hexagonal P3 Sc4 Te1 (No. 194) by r2SCAN → V_zz at the Te nucleus 5.41 ×10²¹ V/m², tellurium electric field gradient (EFG) asymmetry parameter 0.00
tetragonal Ga5 Pd1 Zr1 (No. 123) by r2SCAN → average Bader volume of Zr 14.9 Å^3, average Bader volume of Pd 19.0 Å^3, average Bader volume of Ga 17.4 Å^3
orthorhombic ordered Ba₁.₅Sr₁.₅Pd₂ (No. 38) by r2SCAN → ρλ along the worst axis 80.0 ×10⁻¹⁶ Ω m²
monoclinic Ba6 Br3 H1 Pd2 (No. 12) by r2SCAN+rVV10 → ε_2^inter(0.5 eV) 14, ε_2^inter(0.75 eV) 20, ε_2^inter(1 eV) 8.8, ε_2^inter(1.25 eV) 5.1, ε_2^inter(1.5 eV) 3.0, ε_2^inter(2 eV) 2.9